First-principles data

1. bilayer of ZrSSe (Se-Zr-S from the bottom) on ZrSSe (S-Zr-Se from the bottom) in AbC CbA stacking, stacking notation starts at the bottom, capitals mark anions: optB86b-vdW (remark: not checked against measurements; sensitive to the choice of valence shells) energy measured from that of the AbC AcB stacking sequence 72.07 meV per unit cell, interlayer distance between facing atomic planes 3.607 angstrom
2. out-diffusion of H at the ferromagnetically ordered Ni(111) surface, subsurface (up to 2.15 Å deep) → surface, most stable site of each, for the weakest-bound H at 10.5 atoms/nm² (5/cell), others still adsorbed: BEEF-vdW on rescaled rev-vdW-DF2 geometries (remark: not checked against measurements) Ea (overall, without ZPE) 0.22 eV
3. N vacancy near the interface of SiO2 on Si3N4 (model 2), 6.3 Å deep in the a-Si3N4 layer measured from interface 2, bonded to 3 Si: DFT-HSE06 (remark: one site in one model; the defect moves or rebonds away from this site) net spin moment, q = -2 1 Bohr magnetons, shortest Si-Si distance across the vacancy in charge state -2 3.17 angstrom, Hirshfeld spin on the main spin-bearing atom, Si, q = -2 0.52 Bohr magnetons
4. a-InGaO (In:Ga = 2:1), O atom (bonded to 2 In and 2 Ga; 3.90 Å from the defect) at an O vacancy holding one H (charge -1; as H on metal; the missing O was bonded to 1 In and 2 Ga; nearest metals In at 1.7 Å, Ga at 1.9 Å, Ga at 2.4 Å, In at 3.2 Å and Ga at 3.4 Å): HSE06 on r2SCAN geometries (remark: such values missed their lab check; a learned potential made the glass; it may ionize in a larger cell; metals trap two of the electrons, and in HSE06 such forms are almost never as stable as charge +1) ¹⁷O quadrupolar coupling constant C_Q 3.96 MHz
5. oxygen-vacancy–hydrogen complex near the interface of an amorphous HfO2 film on amorphous Al2O3, within non-crystalline Al2O3, 0.1 Å from interface no. 1: DFT-r2SCAN (remark: one site in one model; a lower structure may be missing; the passivant doesn't stay bonded at the defect; its depth differs with its charge; not checked against measurements) hydrogen binding energy (positive when bound, relative to the free atom) for EF at the top of the valence band of amorphous HfO2 4.83 eV, binding energy of H relative to a free H atom (positive if bound), Fermi level at midgap of amorphous HfO2 2.61 eV
6. amorphous form of In2O3, O atom (of a hydroxyl; neighbours In at 2.10 Å (which has 5 O), In at 2.27 Å (6 O); H at 0.981 Å; 0.98 Å from the defect) at interstitial H (charge +1; as a hydroxyl; nearest metals In at 2.6 Å, In at 2.6 Å, In at 2.6 Å, In at 2.7 Å and In at 2.8 Å): LAK with a full core hole on r2SCAN geometries (remark: such values missed their lab check; a learned potential made the glass) change in oxygen K-edge X-ray absorption onset energy from that of the same atom without the defect 1.82 eV, O K-edge absorption centroid shift relative to the same atom without the defect 1.19 eV
7. 3C-SiC (F-43m) with Be on 3.12% of the C sites (1.5×10²¹ cm⁻³), periodic array of neutral dopants, at the undoped r2SCAN lattice, site symmetry -42m: DFT-r2SCAN (remark: not checked against measurements; another form is close in energy, and other methods may prefer it) computed strain-induced band-gap shift (dopant lattice strain only) 0.009 eV
8. wurtzite AlN [No. 186], S_N–Ti_Al, charge 0, spin 1, about C3v symmetry, nucleus: Al with 4 N at 1.86 to 1.94 Å, 2.72 Å from the atom with the most spin, mean of 3 alike: r2SCAN on HSE06 geometries quadrupole coupling constant CQ(²⁷Al) 2.62 MHz, spin-up minus spin-down electron count in the atom's Voronoi cell 0.029 electrons
9. amorphous phase of In-Ga-Zn-O with 2:1:1 cation stoichiometry, Ga atom (bonded to 6 O; 3.47 Å from the defect) at two interstitial H from a split H2 (charge 0; as one H on metal and a hydroxyl; the metals nearest to either H are In at 1.7 Å, Zn at 2.5 Å, Ga at 2.6 Å, In at 2.6 Å and Ga at 3.0 Å): LAK on r2SCAN geometries (remark: such values missed their lab check; a learned potential made the glass; the structure isn't a minimum in HSE06) ⁷¹Ga quadrupolar coupling constant C_Q -22.6 MHz
10. clean InAs(001)-(2×4)β2, neutral Sb atom on As's site, 2.96 nm² surface cell: r2SCAN+rVV10 average distance from the antimony atom in the uppermost atomic layer to the host atoms bonded to it 2.78 angstrom, mean length of the Sb atom's bonds to the host (in the third atomic layer (a fourfold site)) 2.85 Å, mean length of the Sb atom's bonds to the host (in the third atomic layer (a threefold site next to one anion)) 2.79 Å, mean host–Sb bond length, layer 5 2.81 angstrom, mean length of the Sb atom's bonds to the host (in the seventh atomic layer) 2.79 Å
11. extra Ir atom in densified amorphous SiO2, q = -1, midgap Fermi level, mean over the most stable site in each supercell: DD-PBE0 on r2SCAN geometries (remark: not checked against measurements; the glass is a bond-switching model) dissolution energy with respect to a free Ir atom 0.16 eV
12. N diffusion along the Σ11 [1-10] symmetric tilt boundary with a (113) boundary plane in fcc Ag: DFT-r2SCAN (remark: this method missed its lab check) barrier to interstitial diffusion of N along [1-10] 0.71 eV, barrier to interstitial diffusion of N along [33-2] 0.87 eV
13. NH2/NH-terminated β-Si3N4(0001) (6.0 NH2/nm², 6.0 NH/nm²), etch step (*N)2(*NH)Hf(NH2) + HF(g) → (*N)2(*NH)HfF + NH3(g) (HF replacing NH2; Hf in place of the reacting Si atom; the site also has a dative bond to *NH), 1.50 nm² surface cell: r2SCAN+rVV10 (remark: the saddle covers only a later part of the step; the saddle may be that of another motion) Δμz per cell (TS − initial surface, z pointing out of the surface) -0.10 e Å
14. gas-phase reaction (MeCp)Rh(1,3-chd) + N2H4 → Rh(NH2NH)(1,3-chd) + MeCpH, MeCpH: 1-methylcyclopentadiene, chd: 1,3-cyclohexadiene: PBE0-D3(BJ)//ωB97X-D3(BJ) (remark: the same calculation in ωB97M-V missed its lab check on transition metals' reaction enthalpies) ΔH of reaction at 298 K 145.9 kJ mol⁻¹
15. H2SO5 oxidation of the Ge–Ge linkage of GeH(GeH3)(OH)-GeH3 (a molecular model of germanium) in water, 3 more explicit waters, c(etchant) = 1 mol/L, etchant preassembled, oxidation in multiple steps: LC-ωPBE-D3(BJ)/SMD//B3LYP-D4 (remark: this method missed its lab check; no saddle was found, so a constrained structure stands in for it) free energy of the Ge–O bond-forming transition state TS1 relative to the isolated reactants at 25 °C 22.6 kJ mol⁻¹
16. Ti3SiC2 [No. 194], Be diffusion by exchange with a vacancy, on the Si sublattice, in a pair with one Si vacancy: optB86b-vdW on r2SCAN geometries (remark: the same calculation in r2SCAN missed its lab check) activation energy of diffusion at a fixed vacancy concentration 0.84 eV
17. an extra P atom in amorphous Ta4N5, relaxed from the largest voids, mean over sites: PBEsol on r2SCAN geometries (remark: not checked against measurements; a learned potential made the glass; an estimate, as the glass settled further at some sites) solution energy relative to bulk P -0.36 eV
18. additional S atom in a-Ta4N5, in one cell, at the most stable site, with nearby atoms Ta 2.45, Ta 2.47, Ta 2.53, Ta 2.54, Ta 2.62, N 2.77 Å away, without zero-point energy: PBEsol on rescaled r2SCAN geometries (remark: not checked against measurements; a most stable site has a host atom moved to another place, and a lower one may have been missed; a learned potential made the glass) ΔE_sol per atom from triplet S2(g) at the lowest-energy site -2.87 eV
19. dissociation of adsorbed SiH2I2 into adsorbed SiHI2 and H on PF3-precovered Co/Si-terminated CoSi(100) (4.3 PF3/nm²), surface cell area 1.17 nm²: RPBE//rev-vdW-DF2 activation barrier for the back reaction starting from separately adsorbed products 0.34 eV, energy of the activated complex relative to the reactant in the gas phase 1.41 eV
20. diamond cubic Si [No. 227], In_Si–Se_Si, charge 0, spin 1/2, about C3v symmetry, nucleus: Si with 4 Si at 2.35 to 2.36 Å, 3.86 Å from the atom with the most spin, mean of 3 alike: DFT-HSE06 (remark: probably depends on the cell's size; the isotropic part lacks core polarization) ²⁹Si isotropic hyperfine coupling constant -13.5 MHz, ²⁹Si anisotropic hyperfine parameter b (with A∥ = a + 2b) -0.69 MHz
21. a-GaZnO (Ga:Zn = 1:1), Zn atom (bonded to 4 O; 3.61 Å from the defect) at interstitial H (charge -1; as H on metal; nearest metals Zn at 1.7 Å, Zn at 1.8 Å, Zn at 2.3 Å, Zn at 2.4 Å and Zn at 2.7 Å): DFT-r2SCAN (remark: not checked against measurements; a learned potential made the glass; usually not the lowest form at this charge; includes a lasting rearrangement of the glass; without the cell's charged background, about 0.2 eV higher per unit of positive charge; with the core hole its sign may differ) initial-state contribution to the Zn 1s binding energy shift from the average over Zn atoms in the defect-free film -0.01 eV, initial-state Zn 1s core-level binding energy shift relative to the same atom in the defect-free structure -0.06 eV
22. α-quartz SiO2(10-10) with 7.6 vicinal OH/nm², C atom (in C2H6Al; bonded to 3 H and Al; one of 2 alike) of the adsorbed product of the step O-H* + AlMe3 → O-AlMe2* + CH4, areal coverage of 0.76 per square nanometer: r2SCAN ΔSCF on r2SCAN+rVV10 geometries (remark: not checked against measurements; the product may have lower forms) C 1s photoelectron binding-energy shift ΔEb, taking C bonded to 3 H and Al in gaseous (CH3)3Al as zero -0.89 eV, C 1s XPS binding energy shift due to initial-state effects, relative to C attached to 3 H and Al in trimethylaluminum (TMA) vapor -0.25 eV, relaxation part of the C 1s core-level binding-energy shift relative to C with 3 H and Al neighbors in isolated gas-phase trimethylaluminum -0.64 eV
23. cyclo[C(CH3)(SiH3)CHCHCHCH] adsorbed on Si-terminated ZrSi2(021) (axes c < a < b): RPBE//rev-vdW-DF2 (remark: the same calculation in rev-vdW-DF2 missed its lab check) surface binding energy of the adsorbate, Eb (negative if bound) 0.30 eV, formation energy E_f with respect to gaseous CH4, SiH4 and H2 7.81 eV
24. MeCp-precovered Rh(111) (2.5 ligands/nm²) with adsorbed H2, surface cell area 1.57 nm²: r2SCAN+rVV10//rev-vdW-DF2 (remark: the same calculation in rev-vdW-DF2 missed its lab check on clean surfaces; an adsorbed state may be short-lived; only a state on top of the layer, and a chemisorbed one may have been missed; it may split as it lands; the slab's lower magnetic state isn't used) surface binding energy of the adsorbate, Eb (negative if bound) -0.06 eV